[PBEsol ΔSCF on r²SCAN+rVV10 geometries] α-cristobalite SiO2(101) with 4.9 single silanols per nm², Sb atom (in C10H28GeO2SbSi2; bonded to 2 Si and Ge) of the adsorbed product of the step O-Ge(OEt)3* + Sb(SiMe3)3 → O-Ge(OEt)2(Sb(SiMe3)2)* + SiMe3(OEt) (earlier: Ge(OEt)4 binds at O-H and loses OEt as EtOH), coverage 0.61 per nm² (remark: its lab check passed, but had no case like this; its calibration, in a metal, may not carry over; the product may have lower forms; less sure, as electrons probably drifted into a level that the hole pulls down): core-level Sb 3d5/2 binding energy (from the vacuum level of the adsorbate-free surface, calibrated to one measured line) = 534.05 eV